monoclinic ZrO2 [P21/c], Pb on Zr's site, charge -1, spin 1/2, about C1 symmetry | DFT-HSE06 (remark: this charge is never the stable one) | spin population summed over all O atoms: 0.61 electrons | spin population summed over all Pb atoms: 0.34 electrons | spin population summed over all Zr atoms: 0.05 electrons